DFT results

Compound  Space group  Functional  Result
WNbKO6  Imma, orthorhombic  HSE  calculated E_gap 4.1 eV
Ba2(BO3)Br  P-3m1  r²SCAN  enthalpy of formation -3.0 eV per atom